Simulation summary

Al(111) (clean surface), surface Al atom (bonded to 6 Al, and to N of the adsorbate; 0.6 Å above the adsorbate-free surface's top heavy atom; one of 2 alike) beside intact adsorbed Hf(NEtMe)4, areal coverage of 0.69 per square nanometer | r²SCAN+rVV10 | shortest Al–Al bond length 2.85 Å | longest Al–Al bond length 2.92 Å | Al–N bond length to the adsorbate 1.98 Å